Computed values

Within MACE-MPA-0 (machine-learned potential), Cd substituting for Zn in Zn3Ga5 (R-3m) (1 in 12) is found to have a substitution energy of 0.09 eV.
A Fe dopant on a Mn site in Mn4Ir7Ge6 (Im-3m, No. 229) (1 of 8 replaced) was studied in DFT (PBEsol) (remark: not the ground state), where its substitution energy equals 0.71 eV.